Calculated properties

amorphous indium zinc oxide with an atomic In:Zn ratio of 1:2, Zn atom (bonded to 4 O at 1.94 to 2.03 Å), defect-free quenched configuration #6
functional: r²SCAN with semicore states
remark: such values missed their lab check; a learned potential made the glass
quadrupole coupling C_Q of ⁶⁷Zn: 16.3 MHz

zinc-blende SiGe in F-43m, interstitial F next to interstitial O, an ordered alloy, charge 0, spin 1/2, about Cs symmetry, nucleus: O with 1 Si at 1.62 Å and 1 Ge at 1.86 Å, part of the defect, 2.61 Å from the atom with the most spin
functional: HSE06 hybrid DFT
remark: this charge is never the stable one; sensitive to the k-mesh
isotropic ¹⁷O hyperfine coupling a: -59.1 MHz
axial ¹⁷O hyperfine coupling b (A∥ = a + 2b): -5.38 MHz
quadrupole coupling eQVzz/h of ¹⁷O: -5.54 MHz
field-gradient asymmetry η: 0.56
net spin on the atom (in its Voronoi cell): 0.049 electrons
net s spin on the atom (in its PAW sphere): 0.007 electrons

CoCp(CO)2 adsorbed on W(110), with half a layer of O in threefold hollows (2×1), molecular adsorbate, areal density 0.88 nm⁻²
functional: rev-vdW-DF2
remark: at best metastable, as a reacted form is lower in r2SCAN+rVV10
shortest bond from adsorbate C to surface W: 2.21 Å

amorphous Al2O3 on amorphous InGaZn4O7, O atom (bonded to 2 Al at 1.79 to 1.80 Å and 1 Zn at 1.92 Å; bonded to the added Zn; 2.4 Å into the amorphous Al2O3 from the interface) at Zn on Al's site (charge -1; 2.1 Å into the amorphous Al2O3 from the interface) in a stack
functional: HSE06 ΔSCF
remark: atoms' shifts narrowly missed their lab check; one small model of the interface
core-level O 1s binding-energy shift (relative to the same atom without the defect): -1.02 eV

amorphous In-Ga-Zn oxide (In:Ga:Zn = 1:4:1), O atom (bonded to 2 Ga and 1 Zn at 1.81 to 2.07 Å), defect-free, quenched sample 5
functional: r²SCAN with semicore states
remark: such values missed their lab check; a learned potential made the glass
quadrupole coupling C_Q of ¹⁷O: -4.74 MHz

Mo(C6H6)(CO)3* on O-precovered Mo(110), 9.1 O nm⁻², A = 1.75 nm²
functional: RPBE//rev-vdW-DF2
remark: the same calculation in rev-vdW-DF2 missed its lab check on clean surfaces; it may split as it lands
change in adsorption energy from the clean surface (positive if weaker): 1.03 eV

low-cristobalite SiO2(101) (single-silanol coverage: 4.9 nm⁻²), band of the rock of CH3 bonded to Si (mixed with the antisymmetric Si-C stretch of CH3 bonded to Si; motion of the slab's own bonds; the 3rd highest in wavenumber of 3 such; 2 modes per cell) at the reacting site before the step O-SiMe3* + SiH2Cl2 → O-SiH2Cl* + SiMe3Cl (earlier: SiMe3(NMe2) binds at O-H and loses NMe2 as HNMe2), simulation cell of 1.6 nm²
functional: r²SCAN+rVV10
remark: not checked against measurements; less sure, as it couples to atoms that were held
infrared intensity (per cell, field normal to the surface): 1.8 km/mol

wurtzite ZnO (0001) slab model (space group P63mc, 6 cation layers, no substrate), OH⁻/H⁺ adsorbed on the positive/negative polar surface, 2 of each per 2×2 supercell of area 36 Å²
functional: one-shot HSE06 on r²SCAN+rVV10 orbitals and geometries
remark: not checked against measurements; sensitive to the arrangement of H; the k-mesh can miss a band edge
electron affinity (from the bulk band edge, polarization's positive face): 2.80 eV
electron affinity (from the bulk band edge, polarization's negative face): 3.33 eV

bare Ir(111), band of the symmetric C-H stretch of CH3 bonded to Ir (one mode per cell) at the reacting site after the step GaMe3 → GaMe2* + Me*, 1.0 nm² cell
functional: r²SCAN+rVV10
remark: the product may have lower forms
mean length of the stretching bonds: 1.093 Å
Cartesian force constant between the bond's two atoms (along the bond): 30.1 eV/Å²

reaction Ru(PhEt)(chd)* + O* → Ru(chd)* + cyclo[C(CH2CH3)CH(O)CHCHCHCH]* on Ru(10-11), PhEt: ethylbenzene, chd: 1,3-cyclohexadiene
functional: harmonic transition-state theory on r²SCAN+rVV10//rev-vdW-DF2
remark: the same calculation in rev-vdW-DF2 missed its lab check on barriers; an adsorbate's ring lies on the surface, and has nearly left its metal; a lower path, on which other bonds change too, may exist; only an estimate, as no saddle converged
log10 of the backward rate constant in s⁻¹ (300 °C, per site at unit coverages): -18.3

3C-SiC (F-43m) with V on 1.56% of the Si sites (7.6×10²⁰ cm⁻³), periodic array of neutral dopants, at the undoped r2SCAN lattice, site symmetry -42m, no spin-orbit coupling
functional: r2SCAN meta-GGA
remark: not checked against measurements; another form is close in energy, and other methods may prefer it
mean energy of the minority-spin V d level in the conduction band (above the valence band edge): 3.14 eV
bottom of the minority-spin V d level in the conduction band (above the valence band edge): 2.42 eV
top of the minority-spin V d level in the conduction band (above the valence band edge): 3.93 eV
filling of the minority-spin V d level in the conduction band: 0.0 %
share on V of the minority-spin V d level in the conduction band: 54 %

α-alumina, Be substitutional on Al (BeAl), charge +2, spin 3/2, about C3 symmetry, nucleus: Al with 6 O at 1.83 to 2.00 Å, 1.9 Å from the atom with the most spin, mean of 3 alike
functional: PBEsol on HSE06 geometries
quadrupole coupling eQVzz/h of ²⁷Al: -2.12 MHz
net spin on the atom (in its Voronoi cell): -0.004 electrons

Pca2₁ Hf0.5Zr0.5O2 with 6.25% Ce on the cation sites, +3% biaxially strained (001) film, disorder represented by a single Hf15Zr15Ce2O64 SQS, concerted polarization flip, polar and spacer layers exchanging roles
functional: r²SCAN+rVV10
volume per cation site (at the transition state): 35.72 Å³
calculated band gap (at the transition state): 2.26 eV

freestanding ZrO2 membrane with (-111) faces and 6 cation layers, derived from the monoclinic P21/c polymorph, unterminated, 1 Nb on Zr sites and 1 N on O sites per 44 Å² cell, dopants in the surface cation layer
functional: one-shot HSE06 on r²SCAN+rVV10 orbitals and geometries
remark: not checked against measurements
solution energy (taking up monoclinic NbON and giving off monoclinic ZrO2): 0.084 eV per Nb

Na-substituted m-phase HfO2 (P21/c) with a Na cation fraction of 6.25% and a compensating O-vacancy fraction of 4.69%, 0 GPa, Hf30Na2O61 quasirandom supercell, single configuration
functional: HSE06 hybrid DFT
remark: not checked against measurements
calculated band gap (counting any defect levels): 5.28 eV

a-InGaZnO4 model prepared by cooling at 3 K/ps, O atom (bonded to 2 Ga and 2 Zn at 1.88 to 2.17 Å), defect-free quenched configuration #6
functional: LAK on r²SCAN geometries
remark: such values missed their lab check; a learned potential made the glass
quadrupole coupling C_Q of ¹⁷O: 3.11 MHz

baddeleyite-type hafnium oxide, Mg–N complex (MgHf–NO), charge 0, spin 1/2, on the O site with 3 Hf at a mean 2.08 Å, about C1 symmetry, nucleus: O with 3 Hf at 2.14 to 2.18 Å and 1 Mg at 2.29 Å, 2.67 Å from the atom with the most spin
functional: PBEsol on HSE06 geometries
remark: the sign means little, as η is near 1
quadrupole coupling eQVzz/h of ¹⁷O: -0.85 MHz

reaction NiCp(NO)* + H* → Ni(NO)* + CpH* on Al-terminated NiAl(100)
functional: r²SCAN+rVV10//rev-vdW-DF2
remark: the same calculation in rev-vdW-DF2 missed its lab check; an adsorbate's ring lies on the surface, and has nearly left its metal; only an estimate, as no saddle converged
activation barrier from the separately adsorbed reactants: 2.07 eV

Si3N4 on polar Al0.25Ga0.75N surfaces, Si atom (bonded to 3 N at 1.76 to 1.83 Å and 1 Si at 2.58 Å; 1.3 Å from the defect's centre; 3.3 Å into the amorphous Si3N4 from the interface at the N face (000-1) of Al0.25Ga0.75N) at an N vacancy (charge +1; 4.0 Å into the amorphous Si3N4 from the interface at the N face (000-1) of Al0.25Ga0.75N) in a stack
functional: r²SCAN ΔSCF on HSE06 geometries
remark: atoms' shifts narrowly missed their lab check; one small model of the interface; the frozen core made Si's shifts 12% too large in test molecules
core-level Si 2p binding-energy shift (relative to the mean line inside the amorphous Si3N4 without the defect): -0.47 eV

In-Ga-Zn oxide (amorphous, 1:1:4 metal atomic ratio), O atom (bonded to 1 Ga and 3 Zn; 3.51 Å from the defect) at interstitial H (charge -1; as H on metal; nearest metals Zn at 1.8 Å, Ga at 1.8 Å, Zn at 2.2 Å, Zn at 2.5 Å and Zn at 2.7 Å)
functional: r2SCAN meta-GGA
remark: such values missed their lab check; a learned potential made the glass; usually not the lowest form at this charge
quadrupole coupling C_Q of ¹⁷O: 2.55 MHz
field-gradient asymmetry η: 0.85

excess oxygen atom in a-Ni60Nb40, in one cell, at the highest saddle of the easiest endless path, with nearby atoms Ni 1.89, Nb 2.02, Nb 2.03, Ni 2.17, Nb 2.29, Nb 2.57 Å away, without zero-point energy
functional: r2SCAN meta-GGA
remark: not checked against measurements; an unconverged hop may be higher; for H in metallic glasses such barriers are mostly above the measured ones; a learned potential made the glass
activation energy of permeation (per atom, from triplet O2 gas): -2.13 eV

wurtzite gallium nitride in P63mc, Fe–Mg complex (FeGa–MgGa), charge -1, spin 5/2, about Cs symmetry, nucleus: Mg with 4 N at 2.03 to 2.05 Å, part of the defect, 3.16 Å from the atom with the most spin
functional: r²SCAN on HSE06 geometries
remark: the sign means little, as η is near 1
quadrupole coupling eQVzz/h of ²⁵Mg: -1.43 MHz

monoclinic Hf0.75Zr0.25O2, space group P21/c, with Ti substituted on 6.25% of the cation sublattice, 0 GPa, Hf23Zr7Ti2O64 quasirandom supercell, single configuration
functional: DFT (PBEsol)
remark: not checked against measurements
energy relative to the polar Pca21 phase: -63.0 meV per formula unit

surface-bound CH3O on the mixed Si/Ti-terminated (0001) plane of Ti5Si3, A = 1.44 nm²
functional: optB88-vdW//rev-vdW-DF2
remark: not checked against measurements; the program warned about an electronic state
mean formation energy per adsorbate (0.7 per nm², against CH4(g), H2O(g) and H2(g)): -1.56 eV
mean formation energy per adsorbate (2.8 per nm², against CH4(g), H2O(g) and H2(g)): -1.23 eV
mean formation energy per adsorbate (3.5 per nm², against CH4(g), H2O(g) and H2(g)): -1.07 eV
mean formation energy per adsorbate (4.2 per nm², against CH4(g), H2O(g) and H2(g)): -0.95 eV
mean formation energy per adsorbate (5.6 per nm², against CH4(g), H2O(g) and H2(g)): -0.78 eV

gaseous Mo(CO)5(N2), name: pentacarbonyl(dinitrogen)molybdenum
functional: binary-encounter-Bethe (BEB) theory on G0W0 levels//ωB97X-D3(BJ)
remark: not checked against measurements
electron-impact ionization rate coefficient (Maxwellian electrons, kT = 2 eV): 9.9e-16 m³/s
electron-impact ionization rate coefficient (Maxwellian electrons, kT = 3 eV): 5.8e-15 m³/s
electron-impact ionization rate coefficient (Maxwellian electrons, kT = 5 eV): 3.1e-14 m³/s
electron-impact ionization rate coefficient (Maxwellian electrons, kT = 10 eV): 1.5e-13 m³/s

cubic Si (silicon) in Fd-3m, Te_Si at the 90° Shockley partial, Burgers vector 1/6⟨112⟩, line along ⟨110⟩, glide plane (111), core structure: glide set, with the single-period reconstruction, one defect per 15.4 Å of line
functional: r2SCAN meta-GGA
remark: not checked against measurements
transition level above the bulk valence band (+1/0, at the core): 0.22 eV
transition level above the bulk valence band (+2/+1, in the bulk): 0.42 eV
transition level above the bulk valence band (+1/0, in the bulk): 0.67 eV

gas-phase dissociation Co(CO)2(NO)(SMe2)⁻ (in loosely held pieces) → Co(CO)2(NO)⁻ + Me2S
functional: ωB97M-V//ωB97X-D3(BJ)
remark: not checked against measurements; spin-contaminated
dissociation energy at 0 K: 0.29 eV

orthorhombic TiSi2 (titanium disilicide) in Cmcm, V_Ti–C complex, C coordination: 3 Si + 2 Ti
functional: r2SCAN meta-GGA
Bader charge of C: -2.48 e
Bader volume of C: 13.3 Å³

the second intermediate in the aqueous cleavage of the Hf-O bond of Hf(OH)F2-OHf(OH)3 (a cluster model of HfO2) by H3PO4, 3 further explicit waters, etchant at 1 mol/L, a path on which the metal first binds the new group; at this point: with the bond whole and a new group other than water on the metal
functional: ωB97M-V/SMD//B3LYP-D4
Hf-O Wiberg bond order (bond to the leaving group): 0.30
intrinsic atomic orbital charge on the central Hf: 1.90 e
intrinsic atomic orbital charge on the leaving O: -0.69 e

bare Cu(100), ordered monolayer of the alkyne C12H5F17 (R-C≡CH → RCC* + ½ H2, R = 1H,1H,2H,2H-perfluorodecyl), 3.16 molecules per nm², 1 per cell
functional: rev-vdW-DF2
number of gauche bonds in the tails: 0 per cell
mean number of bonds to the surface: 6 per molecule
mean bond length from the molecule's C to the surface's Cu: 2.13 Å

diamond (carbon), S–vacancy pair (SC–VC), lowest-energy structure taken separately for each charge
functional: HSE06 hybrid DFT
transition level above the valence band top at a hydrostatic volume change of -1.5% (-1/-2): 4.753 eV
transition level above the valence band top at a hydrostatic volume change of +1.5% (-1/-2): 4.604 eV
transition level above the valence band top at -2% biaxial strain in the (001) plane in the most favourable orientation (-1/-2): 4.707 eV
transition level above the valence band top at +2% biaxial strain in the (001) plane in the most favourable orientation (-1/-2): 4.247 eV
transition level above the valence band top at -1% strain under uniaxial stress along [110] in the most favourable orientation (-1/-2): 4.713 eV
transition level above the valence band top at +1% strain under uniaxial stress along [110] in the most favourable orientation (-1/-2): 4.609 eV

isolated Au(ads) at step B (triangular microfacet) of Rh(111)
functional: transition-state theory on RPBE with PBEsol's prefactor
remark: the same calculation in r2SCAN+rVV10 missed its lab check on barriers
rate per path of hopping on the terrace (25 °C): 1.4e+10 s⁻¹
rate per path of hopping on the terrace (100 °C): 3.4e+10 s⁻¹